compound; symmetry; theory; remark; bulk modulus B [GPa]
Hf2TeSe7; Pm, monoclinic; GGA-PBEsol; -; 36
TaMoRu2Ni2Si6; Cm; MACE-MPA-0 (machine-learned potential); -; 166
YNi2Zn4; P4_2/mnm, tetragonal; MACE-MPA-0 (machine-learned potential); -; 90
Al2GeSe; Pmmm; SevenNet-0 (machine-learned potential); doubtful; 86
Pt3CuAl6; P3m1, trigonal; PET-OMAD-S (machine-learned potential); -; 136
HfTiZr2O2; Pm; GGA-PBEsol; -; 180
Hf5SSe9; Cm, monoclinic; PET-OMat-S+D3(BJ) (machine-learned potential); -; 40
CoPt8; I4/mmm, tetragonal; PET-OMat-S (machine-learned potential); -; 226